Computed values

When oxygen in an interstitial position in tellurantimony (Sb2Te3) (with the pure elements as reservoirs) is calculated with HSE06 (remark: an unsure finite-size correction; a lower state may be missing; not checked against measurements), the formation energy with the Fermi level at midgap is -0.79 eV, the favored charge state for the Fermi level at the gap center is -2 e, the formation energy (charge 0, Fermi level at VBM) is -0.48 eV and the formation energy (charge -2, Fermi level at VBM) is -0.35 eV.
When D0a TaNi3 (r2SCAN structure, axes a < c < b) is calculated with r²SCAN, the ballistic-limit conductance per cross-sectional area, current crossing the (001) plane is 0.339 ×10¹⁵ S/m², the ballistic-limit conductance per cross-sectional area, current crossing the (100) plane is 0.607 ×10¹⁵ S/m², the ballistic-limit conductance per cross-sectional area, current crossing the (010) plane is 0.684 ×10¹⁵ S/m², the ballistic-limit conductance per cross-sectional area, current crossing the (110) plane is 0.600 ×10¹⁵ S/m², the ballistic-limit conductance per cross-sectional area, current crossing the (101) plane is 0.532 ×10¹⁵ S/m² and the ballistic-limit conductance per cross-sectional area, current crossing the (011) plane is 0.538 ×10¹⁵ S/m².